ωB97M-V//PBE0-D3(BJ) predicts that the gas-phase reaction Ir(iPr-amd)3 + H2O → Ir(OH)(iPr-amd)2 + HiPr-amd (iPr-amd: N,N'-diisopropylacetamidinato) (remark: not checked against measurements) has a Gibbs energy of reaction at 700 K and 1 bar of 62 kJ/mol.